Computed values

formula & space group & system & functional & result \\
\hline
A15 Nb3Al & Pm-3n & (111) surface & r²SCAN & work function 3.9 eV \\
2H-AgAlO$_{2}$ & - & - & r²SCAN & calculated density 6.29 g cm⁻³; E$_{hull}$ (compound itself excluded from the hull) -59 meV/atom; cohesive energy (E$_{coh}$) 5.22 eV atom⁻¹ \\
Mn$_{2}$AlO$_{2}$F$_{3}$ & P$\bar{1}$ & - & r²SCAN+U & largest site-resolved magnetic moment 4.26 μ_B; net magnetization 0.00 T; energy of the lowest non-ferromagnetic order relative to the ferromagnetic state -17 meV per magnetic atom \\
ordered ScSb$_{0.5}$As$_{0.5}$ & R$\bar{3}$m & - & r²SCAN & first-step gravimetric H$_{2}$ capacity 1.06 % \\